Computed values

MoRuB4(10-11) surface (P-6m2)
functional: r²SCAN
surface energy γ: 2.86 J/m^2

La2SiP2O2(110) surface (Ibam)
functional: r²SCAN
surface energy γ: 0.77 J/m^2

Cs3TlSb2(101) surface (C2/m)
functional: r²SCAN
surface energy γ: 0.11 J/m^2

Ca3WN3(001) surface (Cmcm)
functional: r²SCAN
surface energy γ: 0.72 J/m^2

HfTi2Nb6Mo (R-3m), (0001) surface
functional: r²SCAN
surface energy γ: 2.25 J/m^2

Zr4Ni4GaGe2As(01-18) surface (R3m), no spin
functional: r²SCAN
remark: may be polar
surface energy γ: 1.98 J/m^2

Lu4Ti3O12(100) surface (P1)
functional: r²SCAN
surface energy γ: 1.19 J/m^2

LiIn2Pb(110) surface (P4/mmm)
functional: r²SCAN
surface energy γ: 0.44 J/m^2